DFT results

r2SCAN run on Y2(PO4)F3 (P21/m) finished: heat of formation = -3.65 eV/atom
r2SCAN+rVV10 run on NaLaSe4 (P4/nbm) finished: heat of formation = -1.35 eV/atom
r2SCAN run on CaPd3Al2 (P6/mmm) finished: heat of formation = -0.87 eV/atom
r2SCAN run on Pr5Si3O9N3 (P63/m) finished: heat of formation = -2.90 eV/atom
r2SCAN run on V2CrB6 (P6/mmm) finished: heat of formation = -0.63 eV/atom
r2SCAN+rVV10 run on SrBe2N2 (P-3m1) finished: heat of formation = -1.00 eV/atom
r2SCAN run on Ga3Al2As5 (I-4m2) finished: heat of formation = -0.52 eV/atom
r2SCAN run on GePO2F5 (I212121) finished: heat of formation = -2.49 eV/atom
r2SCAN run on Re2NiIr3 (P-62m) finished: heat of formation = -0.14 eV/atom
r2SCAN+U run on Li2MoO2 (Immm) finished: heat of formation = -1.81 eV/atom
r2SCAN run on Mg3Zr (Pm-3m) finished: heat of formation = 0.03 eV/atom
r2SCAN+U run on FrFeF4 (P-62m) finished: heat of formation = -2.81 eV/atom
r2SCAN+rVV10 run on PBr4Cl5 (P1) finished: heat of formation = -0.47 eV/atom
r2SCAN+rVV10 run on RbYbSe2 (R-3m) finished: heat of formation = -1.81 eV/atom
PBE run on LuSF (P-3m1) finished: heat of formation = -2.89 eV/atom
r2SCAN+rVV10 run on CaFeB (P4/nmm) finished: heat of formation = -0.14 eV/atom